| Compound | Space group | Case | Method | Remark | Result |
|---|---|---|---|---|---|
| α-cristobalite SiO2(101) with 4.9 F per nm², then modified (O replaced by 2 F: 3.7 per nm²) | - | recoil ejection of OSiF3 from the surface, one run with OSiF₃ recoiling as a unit at an initial 13.1 eV along the outward normal, bound to the surface by 1 O–Si bond, its O starting 2.54 Å below the uppermost atom, 1.63 nm² supercell at 0 K | r2SCAN molecular dynamics | - | maximum displacement magnitude among slab atoms when the OSiF₃ has just cleared the surface 2.28 angstrom |
| amorphous ternary oxide containing indium and gallium in a mole ratio of 1 to 2 | - | Ga atom (bonded to 5 O at 1.85 to 2.10 Å), defect-free, melt-quenched sample 7 | r²SCAN | such values missed their lab check; a learned potential made the glass | ⁷¹Ga QCC (C_Q) -28.2 MHz; quadrupolar asymmetry parameter ηQ 0.18 |
| As substituting for Si at the coincidence interface of tetragonal MoSi₂(110) with bcc Ta(110) | - | one solute atom per 1.06 nm², with Ta strained 1.4% and -3.1% to fit a 3:7 surface-cell match at 24.7° rotation | RPBE | the same calculation in r2SCAN missed its lab check; an idealized interface, with no sites tried inside the Ta; the conductor would break within itself first | effect of solute on work of separation, per solute atom, Rice-Wang (positive = cohesion-enhancing, negative = embrittling), MoSi₂-side fracture surface carrying the solute -0.55 eV |
| surface reaction Ru(CH₃CH(CH₂)CH₃)F₄(ads) → RuF₄(ads) + CH₃CH(CH₂)CH₃(ads) on RuAl(110) with mixed Al/Ru termination | - | - | RPBE//rev-vdW-DF2 | - | activation energy from the adsorbed reactant 1.81 eV |
| NiSi | Pnma, no. 62 | Sc replacing Si (Sc(Si)) | RPBE on r2SCAN geometries | not checked against measurements | heat of solution of scandium (references: bulk Sc and bulk Si) 0.14 eV |
| reactant complex of the gas-phase ligand exchange Ru(MeCp)2 + Al(CH3)3 → Ru(MeCp)(CH3) + Al(MeCp)(CH3)2 | - | singlet spin state | PBE0-D3(BJ)//ωB97X-D3(BJ) | not checked against measurements | enthalpy relative to the separated reactants at 298 K -25.1 kJ/mol |
| F-substituted anatase TiO₂(001), with 10.9 O/nm² of the initially bare surface replaced by 2 F per O | - | reaction O(surface) + F2(g) → 2 F(surface) + 1/2 O2(g), simulation cell with a 1.28 nm² cross-section parallel to the surface | r2SCAN+rVV10 | not checked against measurements; a rebuilt layer, which a real surface needn't reach; the starting surface has a lower form | integral reaction energy at this coverage, averaged from zero coverage -4.68 eV |
| beta-Si3N4 | P63/m | P on Si's site next to a vacancy of N, on the N site with 3 Si neighbours at a mean 1.74 Å, net spin 1 μB at charge +1 and 0 μB at charge 0 | HISS | one charge is never the lowest (negative U); such values missed their lab check | free-to-bound emission linewidth at 0 K (electron capture in charge state +1) 0.62 eV; 0 K emission peak width (FWHM) for capture of a VBM hole by the 0 charge state 0.56 eV |
| amorphous ternary oxide containing indium and gallium in a mole ratio of 2 to 1 | - | O atom (bonded to 2 In and 2 Ga; 3.23 Å from the defect) at interstitial H (charge -1; as H on metal; nearest metals Ga at 1.7 Å, In at 1.9 Å, Ga at 3.0 Å, In at 3.2 Å and In at 3.4 Å) | r²SCAN | not checked against measurements; a learned potential made the glass; the structure isn't a minimum in HSE06; usually not the lowest form at this charge; without the cell's charged background, about 0.2 eV higher per unit of positive charge; with the core hole its sign may differ | O 1s XPS binding energy shift (initial-state approximation) referenced to the mean of all O sites in the defect-free film 0.16 eV; defect-induced initial-state shift in the O 1s binding energy of the same atom -0.11 eV |
| thermal ALD of Cu on the (111) surface of Cu with an Cu(P(CH₃)₃)(acac) pulse then a HCHO pulse | - | doses: 10 Pa for 2 s then 100 Pa for 10 s, with 5 s purges, acac: acetylacetonate | a mean-field microkinetic model on optB88-vdW//rev-vdW-DF2 (worse than guessing on published processes) | this model missed its lab check; the model has no sink for the precursor's carbon, so any that stays limits growth; unlimited, CVD-like growth from an endless supply of gas, with solid C favoured | net areal density of Cu atoms added per cycle at 300 °C 98 atoms/nm²; net areal density of Cu atoms added per cycle at 400 °C 49 atoms/nm² |
| NH-decorated O vacancy near the interface of amorphous Al₂O₃ on a β-Ga₂O₃(2̄01) substrate | - | 1.1 Å deep in a-Al₂O₃, measured from interface 1 | HISS | one site in one model; the passivant doesn't stay bonded at the defect; not checked against measurements | Eb (positive if bound) relative to an isolated NH radical at fixed charge +1 5.40 eV |
| amorphous porous organosilicate (SiCOH) with a 2:3 molar ratio of methyl groups to silicon (Si₂₇C₁₈O₄₅H₅₄ structural model) | - | reaction Si-O + H2S → Si-SH + H-O of one molecule with one Si-O bond, attack on Si bonded to 3 O and 1 C, cleaving one 1.63 Å bond to O that bridges 2 Si at 144°, site chosen for low TS energy | r2SCAN+rVV10 | not checked against measurements; the glass is a bond-switching model | energy of the molecular precursor state relative to the gas-phase molecule plus the empty glass -0.26 eV |